First-principles data

* F$\bar{4}$3m CdS(110) covered by I$\bar{4}$2d CuGaTe$_2$(110): r²SCAN+rVV10 with dielectric-dependent hybrid r²SCAN band edges (remark: this method missed its lab check) barrier height for electrons going from the substrate to the film 0.53 eV
* F$\bar{4}$3m CdS(110) covered by F$\bar{4}$3m GaAs(110): r²SCAN+rVV10 with dielectric-dependent hybrid r²SCAN band edges (remark: this method missed its lab check) barrier height for electrons going from the substrate to the film 0.35 eV
* Fd$\bar{3}$m C(110) covered by F$\bar{4}$3m BN(110): r²SCAN+rVV10 with dielectric-dependent hybrid r²SCAN band edges (remark: this method missed its lab check) barrier height for electrons going from the substrate to the film -0.91 eV
* F$\bar{4}$3m AlP(110) covered by I$\bar{4}$2d CuGaSe$_2$(110): r²SCAN+rVV10 (remark: this method missed its lab check) barrier height for electrons going from the substrate to the film -0.40 eV
* I$\bar{4}$2d CuInSe$_2$(110) covered by I$\bar{4}$2d CuAlTe$_2$(110): r²SCAN+rVV10 with dielectric-dependent hybrid r²SCAN band edges (remark: this method missed its lab check) barrier height for electrons going from the substrate to the film 1.73 eV
* F-43m AlSb(110) on F-43m InP(110): r²SCAN+rVV10 (remark: this method missed its lab check) barrier height for electrons going from the substrate to the film 0.95 eV
* F$\bar{4}$3m ZnTe(100) covered by F$\bar{4}$3m GaSb(100), coincidence cell 2: r²SCAN+rVV10 (remark: this method missed its lab check) barrier height for electrons going from the substrate to the film -0.85 eV; vs observed: the interface of GaSb with ZnTe: conduction band offset 1.25 eV (in size, crystalline ZnTe on GaSb(110), photoemission)
* I$\bar{4}$2d CuInTe$_2$(110) covered by F$\bar{4}$3m CdSe(110): r²SCAN+rVV10 with HSE06 band edges (remark: this method missed its lab check) barrier height for electrons going from the substrate to the film -0.45 eV
* F$\bar{4}$3m ZnSe(110) covered by I$\bar{4}$2d CuAlSe$_2$(110): r²SCAN+rVV10 with dielectric-dependent hybrid r²SCAN band edges (remark: this method missed its lab check) barrier height for electrons going from the substrate to the film 0.39 eV
* F$\bar{4}$3m CdSe(100) covered by F$\bar{4}$3m ZnTe(100), coincidence cell 3: r²SCAN+rVV10 with HSE06 band edges (remark: this method missed its lab check) barrier height for electrons going from the substrate to the film 1.46 eV; vs observed: the interface of ZnTe with CdSe: conduction band offset 1.35 eV (ZnTe's edge is the higher, film)
* F$\bar{4}$3m CdSe(110) covered by I$\bar{4}$2d CuAlTe$_2$(110): HSE06 hybrid DFT (remark: this method missed its lab check) barrier height for electrons going from the substrate to the film 1.76 eV
* F$\bar{4}$3m CdS(110) covered by I$\bar{4}$2d CuInSe$_2$(110): r²SCAN+rVV10 (remark: this method missed its lab check) barrier height for electrons going from the substrate to the film -0.13 eV; vs observed: the interface of CdS with CuInSe2: conduction band offset 0 eV (in size, film, Cu-poor polycrystalline CuInSe2, chemical-bath CdS, S/Se intermixed interface, inverse photoemission and photoemission)
* Fd$\bar{3}$m Ge(110) covered by I$\bar{4}$2d CuGaSe$_2$(110): r²SCAN+rVV10 (remark: this method missed its lab check) barrier height for electrons going from the substrate to the film -0.27 eV
* F$\bar{4}$3m GaAs(110) covered by F$\bar{4}$3m GaP(110): r²SCAN+rVV10 with dielectric-dependent hybrid r²SCAN band edges (remark: this method missed its lab check) barrier height for electrons going from the substrate to the film 0.39 eV
* F$\bar{4}$3m BeTe(110) covered by F$\bar{4}$3m GaAs(110): HSE06 hybrid DFT (remark: this method missed its lab check) barrier height for electrons going from the substrate to the film -0.86 eV
* I$\bar{4}$2d CuInSe$_2$(110) covered by F$\bar{4}$3m AlAs(110): HSE06 hybrid DFT (remark: this method missed its lab check) barrier height for electrons going from the substrate to the film 0.98 eV